DFT results

When In5AlAs6 [Pmm2] is calculated with PET-OMAD-S (machine-learned potential), the cell volume per atom is 27 Å³ per atom.

When Cu3Al5 [Fmm2] is calculated with r2SCAN, the cell volume per atom is 14 Å³ per atom.

When SnSb2As [Pmm2] is calculated with r2SCAN, the cell volume per atom is 28 Å³ per atom.

We ran rVV10 on Nb4C2SnS [P-6m2] and found that its cell volume per atom is 15 Å³ per atom.

When tetragonal Ta2Pt3 [I4/mmm, tetragonal] is calculated with HSE06, the cell volume per atom is 16 Å³ per atom.

When cubic ordered Mo3Sn0.5Ge0.5 [Pm-3, cubic] is calculated with PET-OMAD-S (machine-learned potential), the cell volume per atom is 16 Å³ per atom.

We ran PBEsol on rhombohedral Be2CdZnSe4 [R3m, rhombohedral] and found that its cell volume per atom is 21 Å³ per atom.

When orthorhombic CdZn2Se3 [Imm2, orthorhombic] (pressure: 4 GPa) is calculated with vdW-DF-C09, the cell volume per atom is 23 Å³ per atom.